PET-OMat-S (machine-learned potential) run on TiWPt2Si4 (space group P2/m) finished: atomic volume = 15.0 A^3/atom
DFT-r2SCAN run on caesium calcium bromide (space group Cmcm) finished: atomic volume = 36.2 A^3/atom
DFT-PBEsol run on Fr2KCl3 (space group P-3m1) finished: atomic volume = 38.8 A^3/atom
PET-MAD-S 1.6 (machine-learned potential) run on ordered Mg0.5Cd0.5S (space group Cm) finished: atomic volume = 24.0 A^3/atom
PET-OMat-S+D3(BJ) (machine-learned potential) run on W3SeS4Te (space group Cm) finished: atomic volume = 19.4 A^3/atom
HSEsol run on BaPbTa15O32 (space group R3) finished: atomic volume = 12.5 A^3/atom
DFT-r2SCAN run on ordered AmAs0.5P0.5 (space group P4/mmm) finished: atomic volume = 25.3 A^3/atom
DFT-PBEsol run on AgZn2BO4 (space group I222) finished: atomic volume = 10.4 A^3/atom
DFT-PBEsol run on Mg3HfZr2N6 (space group C2/m) finished: atomic volume = 11.2 A^3/atom
MACE-MPA-0 (machine-learned potential) run on V3C2 (space group Cmcm) finished: atomic volume = 9.8 A^3/atom
DFT-PBEsol run on Ti6ZnAl (space group Pm-3) finished: atomic volume = 15.8 A^3/atom
B3PW91 run on TlSe-type In0.5Ga0.5Te finished: atomic volume = 31.3 A^3/atom